Simulation summary

r2SCAN+rVV10 shifted to the HSE06 gap predicts that Sr2ZnSbAs (space group Cmc21, orthorhombic) has a calculated optical absorption onset relative to E_g of 0.30 eV, a lowest photon energy with direct absorption coefficient α_dir ≥ 10 μm⁻¹ of 2.17 eV, a coefficient of direct absorption for 589 nm light of 9.4 per μm and an ideal PCE at 0.5 μm absorber thickness (direct transitions only) of 20.5 %.
r2SCAN+U+rVV10 shifted to the HSE06 gap predicts that TlCuMnCl5 (space group C2/c, monoclinic) has a calculated optical absorption onset relative to E_g of 0.14 eV, a lowest photon energy with direct absorption coefficient α_dir ≥ 10 μm⁻¹ of 1.32 eV, a coefficient of direct absorption for 589 nm light of 14 per μm and an ideal PCE at 0.5 μm absorber thickness (direct transitions only) of 28.5 %.
r2SCAN+rVV10 shifted to the HSE06 gap predicts that K2CeI2Cl4 (space group C2/m, monoclinic) has a calculated optical absorption onset relative to E_g of 0.27 eV, a lowest photon energy with direct absorption coefficient α_dir ≥ 10 μm⁻¹ of 2.54 eV, a coefficient of direct absorption for 589 nm light of 0.00 per μm and an ideal PCE at 0.5 μm absorber thickness (direct transitions only) of 11.8 %.
r2SCAN shifted to the HSE06 gap predicts that LiGd2OsO6 (space group P21/c, monoclinic) has a calculated optical absorption onset relative to E_g of 0.05 eV, a lowest photon energy with direct absorption coefficient α_dir ≥ 10 μm⁻¹ of 2.88 eV, a coefficient of direct absorption for 589 nm light of 0.00 per μm and an ideal PCE at 0.5 μm absorber thickness (direct transitions only) of 8.5 %.
r2SCAN shifted to the HSE06 gap predicts that HgBeS2 (space group Pna21, orthorhombic) has a calculated optical absorption onset relative to E_g of 0.06 eV, a lowest photon energy with direct absorption coefficient α_dir ≥ 10 μm⁻¹ of 3.54 eV, a coefficient of direct absorption for 589 nm light of 0.00 per μm and an ideal PCE at 0.5 μm absorber thickness (direct transitions only) of 9.6 %.
r2SCAN+rVV10 shifted to the HSE06 gap gives TlBaVS4 (space group P21/m, monoclinic) a calculated optical absorption onset relative to E_g of 0.21 eV, a lowest photon energy with direct absorption coefficient α_dir ≥ 10 μm⁻¹ of 2.87 eV, a coefficient of direct absorption for 589 nm light of 0.00 per μm and an ideal PCE at 0.5 μm absorber thickness (direct transitions only) of 9.0 %.
r2SCAN shifted to the HSE06 gap predicts that Ba4PaRu3O12 (space group Cm, monoclinic) has a calculated optical absorption onset relative to E_g of 0.05 eV, a lowest photon energy with direct absorption coefficient α_dir ≥ 10 μm⁻¹ of 1.78 eV, a coefficient of direct absorption for 589 nm light of 22 per μm and an ideal PCE at 0.5 μm absorber thickness (direct transitions only) of 28.0 %.
r2SCAN shifted to the HSE06 gap predicts that IrSi3P3 (space group P1) has a calculated optical absorption onset relative to E_g of 0.62 eV, a lowest photon energy with direct absorption coefficient α_dir ≥ 10 μm⁻¹ of 2.33 eV, a coefficient of direct absorption for 589 nm light of 0.71 per μm and an ideal PCE at 0.5 μm absorber thickness (direct transitions only) of 13.3 %.